[r²SCAN ΔSCF on HSE06 geometries] layer of (100)-oriented o-Hf₀.₅Zr₀.₅O₂ with an amorphous SiO₂ underlayer, Si atom (bonded to 4 O at 1.61 to 1.74 Å and 1 H at 1.62 Å; bonded to the added H; 0.5 Å into the amorphous SiO2 from the interface) at interstitial H (charge -1; 0.4 Å into the amorphous SiO2 from the interface) in a stack (remark: atoms' shifts narrowly missed their lab check; one small model of the interface; the alloy is an ordered stand-in; the frozen core made Si's shifts 12% too large in test molecules): Si 2p core-level shift with respect to the mean binding energy in the interior of a-SiO₂ without the defect = -1.35 eV
[ωB97M-V//r²SCAN+rVV10] non-crystalline Si₃N₄ with 4.3 surface NH₂ and 4.3 surface NH per square nanometer, reaction N-H* + ZrCp(NMe2)3 → N-Zr(C5H5)(NMe2)2* + HNMe2 (ZrCp(NMe2)3 = (cyclopentadienyl)tris(dimethylamido)zirconium), cell footprint 1.16 nm² (remark: r2SCAN+rVV10 missed its lab check on barriers; its edge-sharing tetrahedra may be unusually reactive; one patch of a glass that a learned potential made; the slab has a lower form): surface reaction barrier starting from the adsorbed state = 0.58 eV, energy of the transition state with respect to the separated reactants = -0.64 eV
[DFT-PBEsol] NiSi in Pnma, Pt randomly substituted for Ni, concentration 24% on the nickel sublattice, 12.0 per 100 sites overall: density = 7.88 g/cm3, volume change relative to the perfect crystal with the same number of lattice sites (uncertainty at least 0.5 percentage points) = 6.4 %
[r²SCAN+rVV10] regular Ge-O bond near the interface of GeO2 on Ge(001), 1.4 Å into the amorphous GeO2 from interface 1, total charge 0, reaction: Ge-O + HF → Ge-F + H-O (remark: one path at one site in one model; may include a change elsewhere in the stack; the bonds that change differ from those named; more than one step, with one saddle converged; not checked against measurements): transition-state energy relative to the isolated neutral site and gas-phase HF = 0.02 eV
[RPBE//rev-vdW-DF2] surface reaction CH₂C(C)CH₂O* + O* ⟶ CH₂C(C)CHO* + OH* on the Ru(101̄5) slab: activation energy relative to the separately adsorbed reactants = 1.75 eV
[PBEsol + a wind-force scattering model] Al3Ti in I4/mmm, jump of one host Ti atom into a neighboring Ti vacancy, 3.83 Å jump with fractional vector 0, -1, 0, D022 structure (remark: the same calculation in r2SCAN missed its lab check; another atom leaves its site on the way; its sign is often wrong in transition metals): K (= Z*_w·ρ, j ∥ jump direction, negative along the electron flow) = -693 uOhm cm
[r²SCAN-D4//ωB97X-D3(BJ)] gaseous AlMe(NEt2), name: (diethylamido)(methyl)aluminium (remark: not checked against measurements): ionization energy without geometry relaxation = 7.12 eV, adiabatic IE = 5.80 eV, vertical electron affinity = 0.53 eV, EA_ad = 0.87 eV, anion vertical detachment energy = 1.11 eV
[r²SCAN on r²SCAN+rVV10 geometries] chlorine-passivated Si(100)-2×1 surface with a single Cl on every dimer atom, Sn atom (in C4H12N2Sn; bonded to 2 N, and to 2 Cl of the surface) of reacted Sn(NMe2)4 (split into C4H12Cl2N2Sn (with Cl2 from the slab, with no bond to the surface) and 2 × C2H6N (on Si)), surface coverage 0.85 nm⁻² (remark: other products may be lower; less sure, as electrons probably drifted into a level that the hole pulls down): Bader charge of Sn with the core hole (hole charge included) = 2.18 e, Bader electrons gained by the adsorbate upon core-hole creation (overestimates the charge transfer) = 0.43
[r²SCAN+rVV10] isolated Pb atom on substrate-free 1H-WS₂ single layer with two side-by-side through-thickness S divacancies (remark: this method missed its lab check): E_ads at the most favorable site, referenced to the isolated atom, positive for binding = 3.29 eV, energy of the transition state for crossing the sheet, with the free atom as zero = 1.05 eV, ΔE at the most stable site vs. bulk Pb = -0.18 eV, energy at the through-sheet saddle point with respect to bulk lead = 4.15 eV, most favourable site energy, adatom on the perfect sheet taken as zero = -2.34 eV, energy relative to an adatom on the pristine sheet at the transition state for passing through = 2.00 eV
[ωB97M-V/SMD//B3LYP-D4] aqueous Si-Cl bond hydrolysis in the halogen-etched Si model cluster SiH(SiH₃)₂-Cl, in neat water with 3 additional explicit waters, associative route (remark: this method missed its lab check; rough, as its top isn't a saddle): electronic part (gas phase) of the Gibbs activation barrier at 25 °C = 16.8 kJ mol⁻¹, continuum solvation component of the Gibbs free energy barrier at 25 °C = -32.4 kJ mol⁻¹, ΔZPE term of the free-energy barrier ΔG‡ at 25 °C = 3.5 kJ mol⁻¹, thermal enthalpy contribution to ΔG‡ at 25 °C = 3.7 kJ mol⁻¹, -TΔS term in the Gibbs free energy barrier at 25 °C = 35.8 kJ mol⁻¹
[DFT (LDA)] wurtzite AlN with Mg on 8.33% of the cation sites and Ti on 8.33% of the cation sites, (0001) film at -2% biaxial strain, one quasi-random Al40Mg4Ti4N48 cell, single domain (remark: the same calculation in r2SCAN+rVV10 missed its lab check): piezoelectric charge constant d33,f of a clamped film, perpendicular to the film plane = 4.31 pm/V
[DD-PBE0 on HSE06 geometries] monoclinic ZrO2 in P21/c, C on O's site next to a vacancy of O, charge +1, spin 1/2, on the O site with 4 Zr at a mean 2.21 Å and the O site with 3 Zr at a mean 2.09 Å, about C1 symmetry, nucleus: O with 3 Zr at 2.06 to 2.14 Å, 4.44 Å from the atom with the most spin (remark: this charge is never the stable one): a_iso(¹⁷O) = -10.0 MHz, ¹⁷O anisotropic hfi parameter (A∥ − a)/2 = -2.79 MHz, ¹⁷O nuclear quadrupole coupling e²Qq/h = -0.93 MHz, Voronoi spin population of the atom = 0.016 electrons
[DFT (r2SCAN)] coincidence interface of C54 TiSi2(001) with Si-terminated 3C-SiC(111), SiC strained 1.6% and 1% to fit a 3:7 ratio of surface cells at 10.7° rotation, in the setting with a shortest and c longest (remark: an idealized interface): smallest cross-interface Si-C distance = 3.11 Å, shortest Si-Si distance across the interface = 2.36 Å, smallest cross-interface Ti-C distance = 2.49 Å, smallest cross-interface Ti-Si distance = 2.61 Å
[RPBE//rev-vdW-DF2] cyclo[CCHCHCHCH] adsorbed on Mo(321) (remark: the same calculation in rev-vdW-DF2 missed its lab check): E_form using CH₄ gas and H₂ gas as references = 5.07 eV
[PW6B95-D3(BJ)//ωB97X-D3(BJ)] the gas-phase protolysis Ga(CH3)3 + HI → Ga(CH3)2I + CH4: enthalpy change of the reaction at 298 K = -165.0 kJ mol⁻¹
[hybrid DFT (HSE06)] Ge-I, interstitial F atom, at the measured lattice, charge +1, C2 symmetry: F–Ge separation averaged over 2 neighbours of the defect's fluorine atom (64-site supercell, single-k-point sampling) = 1.895 Å